Compound  System  Theory  Remark  Mean Bader charge before modification of surface Ge bonded to 1 Br of the added atoms [e]  Final-state mean Bader charge of surface germanium bonded to 1 added Br [e]  pre-modification average Ge–Ge back-bond distance (bonds that remain unbroken) at surface Ge sites that bind 1 added Br [angstrom]  Mean bond distance from surface Ge carrying 1 added Br to its back-bonded Ge neighbors, intact bonds, after modification [angstrom]
H-terminated Ge(110) (one H per top Ge atom) with 8.8 H per nm² replaced by Br  cell area 1.36 nm²  r2SCAN+rVV10  a rebuilt layer, which a real surface needn't reach  0.23  0.41  2.436  2.442